At the DFT-HSE06 level, Sn2Mo2S7Te (Cm) shows a N(E) within ~0.4 eV of EF of 0.203 states/eV per atom.